When the (100) intermetallic CoNiAl2 surface (space group P21) (4.6 Å film) is calculated with optB88-vdW (remark: doubtful), the electronic DOS in a window of about ±0.2 eV centered on the Fermi energy is 0.733 states/eV per atom.